First-principles data

| Compound | Case | Method | Remark | Binding energy of H relative to interstitial H at 5.5 Å into the amorphous InGa<sub>3</sub>Zn<sub>2</sub>O<sub>8</sub>, positive for bound, E<sub>F</sub> at the a-InGa<sub>3</sub>Zn<sub>2</sub>O<sub>8</sub> VBM [eV] |
|---|---|---|---|---|
| nitrogen on the oxygen site with added hydrogen near the interface of a-Al<sub>2</sub>O<sub>3</sub> on a-InGa<sub>3</sub>Zn<sub>2</sub>O<sub>8</sub> | 0.2 Å into the amorphous InGa3Zn2O8 from interface 1 | r2SCAN meta-GGA | one site in one model; a nearby site is lower; a lower state of another sort isn't counted; includes a wider rearrangement of the stack; an unsure charge correction; the passivant doesn't stay bonded at the defect; its depth differs with its charge; not checked against measurements | 0.03 |